Simulation summary

Q: What does r2SCAN give for the (221) orthorhombic Co2NiSn3 surface (Cmmm, No. 65)?
A: The E_vac − EF is 4.5 eV.

Task: estimate the r2SCAN result for the (001) orthorhombic Pd2RhTe3 surface (Pnma, No. 62).
Answer: E_vac − EF 4.8 eV

Task: estimate the r2SCAN result for the (100) tetragonal TaHg2Ga surface (P4/mmm, No. 123).
Answer: E_vac − EF 3.6 eV

Task: estimate the r2SCAN result for the (100) surface of Cu11Au7Si2 (C2/m).
Answer: E_vac − EF 4.9 eV

Q: What does r2SCAN give for the (150) orthorhombic Ti2GaN surface (Cmcm, No. 63)?
A: The E_vac − EF is 3.7 eV.

Task: estimate the r2SCAN result for the (0001) trigonal Ge7S3 surface (P-3, No. 147).
Answer: E_vac − EF 6.0 eV

Task: estimate the r2SCAN result for the (116) tetragonal TaNi7P2 surface (I4/mmm, No. 139) (non-spin-polarized).
Answer: E_vac − EF 5.0 eV

Task: estimate the r2SCAN result for the (11-20) rhombohedral HfW6O12 surface (R-3, No. 148).
Answer: E_vac − EF 4.4 eV

Q: What does r2SCAN give for the (0001) trigonal ThAl2Ge2 surface (P-3m1, No. 164)?
A: The E_vac − EF is 4.2 eV.

Q: What does r2SCAN give for the (001) tetragonal Sr5Ga2Ge surface (I4/mcm, No. 140)?
A: The E_vac − EF is 3.1 eV.

Q: What does r2SCAN give for the (112) tetragonal Rh2TiIn surface (I4/mmm, No. 139)?
A: The E_vac − EF is 4.4 eV.

Task: estimate the r2SCAN+D4 result for the (0001) surface of tsumoite (bismuth monotelluride).
Answer: E_vac − EF 4.6 eV